[MS0] La2As4O8BrCl (space group I4/mmm), on the lattice of La2Sb4O8BrCl: calculated energy band gap = 0.41 eV